First-principles data

PBEsol run on MgAuZn2 [I-4m2], (100) surface, 10.1 Å film finished: density of electronic states g(E) within roughly 0.2 eV on either side of the Fermi level = 0.338 states/eV per atom